Crystal	Space group	System	Method	Mean electron effective mass [m_e]
CuAlSiO4	I212121	at 3 GPa	TPSS	0.46